DFT results

Calculations on TaNbO5 [Cm] (-1.5% biaxial strain in the (001) plane) with GGA-PBE yield a m_e* of 0.81 m0.
Calculations on CaZn2P2 [No. 164] (+1.5% (11-20) biaxial strain, out-of-plane dimension fixed) with GGA-PBEsol yield a m_e* of 0.32 m0.
With GGA-PBE, we obtain for BaSrZrPbO6 [No. 47] (constrained to the BaSrZrTiO6 lattice) a m_e* of 0.32 m0.
With GGA-PBE, we obtain for Cs2AgSbBr6 [No. 225] (constrained to the Cs2AgSbI6 lattice) a m_e* of 0.28 m0.